Simulation summary

## monoclinic ZrO₂ in P2₁/c, No. 14, Nb_Zr center, charge -1, spin 1, about C1 symmetry, nucleus: Zr with 7 O at 2.05 to 2.29 Å, 3.43 Å from the atom with the most spin
DFT-HSE06 results
remark: hardly checked against measurements for such a metal; the isotropic part is numerically unsure by about 3 MHz; the isotropic part lacks core polarization
principal ⁹¹Zr hyperfine value (smallest in size): -2.30 MHz
principal ⁹¹Zr hyperfine value (middle in size): -2.73 MHz
principal ⁹¹Zr hyperfine value (largest in size): -2.94 MHz

## zircon-type ZrSiO₄, Al_Si–Al_Si pair, charge -1, spin 1/2, about Cs symmetry, nucleus: Zr with 8 O at 2.11 to 2.34 Å, 2.34 Å from the atom with the most spin
DFT-HSE06 results
remark: this charge is never the stable one; the isotropic part is numerically unsure by about 3 MHz; the isotropic part lacks core polarization
principal ⁹¹Zr hyperfine value (smallest in size): 6.23 MHz
principal ⁹¹Zr hyperfine value (middle in size): 6.56 MHz
principal ⁹¹Zr hyperfine value (largest in size): 7.45 MHz